Computed values

At the r²SCAN level, K5Ba3Bi4Hf4O24 (P-43m) shows a bulk modulus B of 148 GPa. At the HSE06 with spin-orbit coupling where it matters, at 300 K level, wurtzite SiC shows a density of states effective mass for electrons m_de with the HSE06 hybrid functional of 0.56 m_e. According to r²SCAN, Gd4 Ge3 Ni1 O13 (P6₃, No. 173) has a bulk modulus B of 133 GPa. At the r²SCAN level, ordered Ba₀.₅Sr₀.₅PtO₃ (P2₁/c, No. 14) shows a theoretical band gap of 2.26 eV.